{"compound": "Mg₃CdTe₄", "space_group": "P4̄3m", "system": "substitutional La on the Cd site, an ordered alloy", "method": "r2SCAN+rVV10", "remark": "this charge state isn't settled", "nearest-neighbour La–Te distance, charge state 0 [Å]": 3.20, "La displacement from the ideal lattice site, charge state 0 [Å]": 0.05}
{"compound": "SiC", "space_group": "P6₃mc", "system": "6H polytype, in tension along [2-1-10], other stresses relaxed", "method": "r2SCAN", "transverse strain ε_[0001] under an applied tensile strain of 15% [%]": -1.3, "transverse strain ε_[0001] under an applied tensile strain of 17.5% [%]": -1.5, "transverse strain ε_[0001] under an applied tensile strain of 20% [%]": -1.8, "transverse strain ε_[0001] under an applied tensile strain of 22.5% [%]": -2.1, "transverse strain ε_[0001] under an applied tensile strain of 25% [%]": -2.5, "transverse strain ε_[0001] under an applied tensile strain of 27.5% [%]": -2.9}
{"compound": "wurtzite AlN", "space_group": "P6₃mc", "system": "substitutional Si on the Al site paired with substitutional Zr on the Al site, charge +1, spin 1/2, about C1 symmetry, nucleus: Zr with 5 N at 2.03 to 2.73 Å, part of the defect and with the most spin", "method": "r2SCAN on HSE06 geometries", "remark": "not checked against measurements", "e²qQ/h (⁹¹Zr) [MHz]": -20.4}
{"compound": "monoclinic HfO₂(1̄11) hydroxylated to 2.3 terminal OH/nm² and 2.3 bridging OH/nm²", "system": "reaction O-H* + O-Si(SiCl3)Cl2* → (O)2Si(SiCl3)Cl* + HCl (later ligand exchange; following O-H* + Si2Cl6 → O-Si(SiCl3)Cl2* + HCl; the grafted Si is bonded to one OH of the surface; SiCl3 = trichlorosilyl), 1.31 nm² cell", "method": "r2SCAN+rVV10", "remark": "a surface group had already gained or lost an atom, unlike in the equation; the saddle covers only part of the step; the starting fragment isn't quite the equation's", "calculated thin-slab band gap with surface states for the activated complex [eV]": 4.27}
{"compound": "perovskite SrHfO3 with 2 Er for Hf and 1 O vacancy in 8 formula units", "system": "lowest arrangement found, stress-free, space group Pm, pseudocubic axes a ≤ b ≤ c, single domain at 0 K and fixed strain", "method": "LDA", "remark": "the same calculation in r2SCAN+rVV10 missed its lab check", "smallest eigenvalue of the static dielectric tensor": 23.0, "intermediate principal static relative permittivity": 25.3, "largest principal static dielectric constant": 30.9}
{"compound": "corundum (Al₂O₃)", "system": "substitutional Ge on the Al site paired with substitutional Zr on the Al site, charge +1, spin 1/2, about C3 symmetry, nucleus: Al with 6 O at 1.82 to 2.06 Å, 2.92 Å from the atom with the most spin, mean of 3 alike", "method": "HSE06", "remark": "this charge is never the stable one", "e²qQ/h of ²⁷Al [MHz]": -3.84, "EFG asymmetry parameter η": 0.88, "spin-up minus spin-down electron count in the atom's Voronoi cell [electrons]": -0.001, "p-projected spin magnetization within the atom's PAW sphere [electrons]": -0.001}
{"compound": "reaction of HfH₂I₂ with H₂ to form HfH₃I and HI in the gas phase", "method": "CCSD(T)//ωB97X-D3(BJ)", "remark": "the same calculation in ωB97M-V missed its lab check on transition metals' reaction enthalpies", "ΔrH(298 K) [kJ/mol]": 197.0}
{"compound": "wurtzite GaN with Zn on 8.33% of the cation sites and Si on 8.33% of the cation sites", "system": "(0001) film at -2% biaxial strain, one quasi-random Ga40Zn4Si4N48 cell, uniform polarization reversal through the layered hexagonal structure", "method": "r2SCAN", "remark": "the same calculation in r2SCAN+rVV10 missed its lab check; real films switch at far lower fields", "forward-switching intrinsic Ec, from the steepest gradient of the energy–polarization path [MV/cm]": 51.3, "intrinsic coercive field for backward switching, from the steepest slope of the energy path [MV/cm]": 53.5}